Calculated properties

formula; method; averaged Mg self-IFC [N/m]; averaged Ta self-IFC [N/m]; averaged O self-IFC [N/m]
trirutile-type MgTa₂O₆; DFT-r2SCAN; 149; 466; 236